## zincblende BiGa
the RPA on a second structure type (on r2SCAN's orbitals) results
relative energy of the rock-salt form by the RPA: 120 meV per atom

## hexagonal SZn
the RPA on a second structure type (on r2SCAN's orbitals) results
relative energy of the rock-salt form by the RPA: 293 meV per atom

## hexagonal TeZn in P6<sub>3</sub>mc
the RPA on a second structure type (on r2SCAN's orbitals) results
relative energy of the rock-salt form by the RPA: 328 meV per atom

## wurtzite ClLi
the RPA on a second structure type (on r2SCAN's orbitals) results
relative energy of the rock-salt form by the RPA: -3 meV per atom